As measured, CuInS2 (roquesite, I-42d) has a hole mass of 1.3 m_e (Hall effect). MGGAC gives CuAu-ordered copper indium sulfide in #115 a hole effective mass (harmonic mean over directions) of 0.450 m0 and a median optical excitation energy of 5.409 eV.